DFT results

O6Sr2TiZr (space group P4/mmm, #123) (superlattice with a 2 + 2 repeat) was studied in DFT-PBE, where its mean electron mass equals 0.68 m_e.